Computed values

According to GGA-PBEsol, Rh5Fe in P4/mmm, #123 has a calculated band gap Eg of 0.00 eV.
According to r²SCAN, MgSnZn2O4 in P2/m (remark: doubtful) has a reciprocal of the direction-averaged inverse hole effective mass of 0.947 m0.
At the HSE level, MgCdSe2 in Amm2 (+0.5% biaxial strain in the (100) plane) shows a mean atomic volume of 29.4 Å3/atom.
According to r2SCAN+rVV10, a 2D sheet of HfZrTaS6 (both in-plane lattice constants changed by +2.4%) has a calculated band gap Eg of 0.00 eV.
According to r2SCAN+rVV10, VZnHgGa in Amm2, #38 has a density of states N(E) averaged over approximately EF ± 0.4 eV of 0.451 states/eV per atom.
According to HSEsol, D03-ordered Fe3Al has a density of states N(E) averaged over approximately EF ± 0.2 eV of 0.611 states/eV per atom, a spin polarization P close to the Fermi level of -62.45 % and a highest spin moment of any atom of 2.947 Bohr magnetons. Experiment gives it an ordered moment of 1.46 μB (for Fe, Fe II site, average).
At the HISS level, CeFeSi2 in Cmcm (remark: doubtful: the k-mesh, or the interpolation on it, may be too coarse) shows a density of states N(E) averaged over approximately EF ± 0.2 eV of 0.579 states/eV per atom.
According to LDA, Hf2NbGa2 in P4/mbm, #127 has a density of states N(E) averaged over approximately EF ± 0.2 eV of 0.873 states/eV per atom.
At the GGA-PBEsol level, Ti2Rh2ZnCu in C2/m, #12 shows a density of states N(E) averaged over approximately EF ± 0.2 eV of 0.665 states/eV per atom.
At the HSE level, BiPO4 in I41/a, #88 shows a calculated band gap Eg of 5.10 eV. In the lab, BiPO4 (phase not stated) shows a band gap of 3.85 eV.
At the HSE level, Mg2MnIBr5 in Cm, #8 (antiferromagnetic order between adjacent (001) planes) shows a calculated band gap Eg of 4.63 eV.
At the PET-MAD-S 1.6 (machine-learned potential) level, Rb2PdSSe in C2/m (C2/m order with 50% unlike pairs) shows a polycrystalline shear modulus in the Voigt-Reuss-Hill approximation of 16.96 GPa, a Young's modulus (Voigt–Reuss–Hill average) of 43.50 GPa, a highest Γ-point phonon frequency of the simulation cell of 298.8 cm-1, an energy relative to the Imm2 ordering of -1.303 meV atom⁻¹, a Poisson's ratio from the Hill-averaged bulk and shear moduli of 0.283 and a polycrystalline P-wave velocity of 3.475 km s⁻¹.
At the r2SCAN+D3(BJ) level, ZrMo2S8 in C2/m shows a crystallographic density Dx of 3.591 g/cm³, an average distance from each atom to its closest neighbor of 2.236 Å, a cell length a of 10.90 Å, a b-axis length of 7.442 Å, a unit-cell parameter c of 6.173 Å and an angle between the a and c axes of the conventional cell of 94.59 degrees.
According to r²SCAN, KNaPH in P3m1, #156 (under uniaxial strain of +1.5% in the [11-20] direction) has a mean atomic volume of 23.2 Å3/atom.
At the MS-B86bl level, FeRhPt in I4mm (+3.6% shear strain between [001] and [100]) (remark: not the ground state) shows a calculated band gap Eg of 0.00 eV.
According to SevenNet-l3i5 (machine-learned potential), Rh8Co in I4/mmm, #139 (4 GPa) has a mean atomic volume of 13.7 Å3/atom.